Crystal & Symmetry & System & Theory & Result & expt. \\
\hline
potassium niobium oxide KNbO3 & Pm-3m & - & PBE & a-axis length 4.026 angstrom; ρ 4.582 g/cm3; average nearest-neighbor distance 2.180 angstrom & a = 4.02 Å (perovskite, cubic perovskite cell), density = 4.634 g/cm³ (cubic perovskite, calculated from crystal structure) \\
strontium indium vanadium sulfide Sr2InVS6 & Pmm2 & at 2 gigapascals & PBEsol & a-axis length 4.375 angstrom; cell parameter along the b axis 8.194 angstrom; unit cell dimension c 6.400 angstrom; ρ 3.860 g/cm3; average nearest-neighbor distance 2.426 angstrom; minimum distance from V to its nearest neighbors 2.132 angstrom & - \\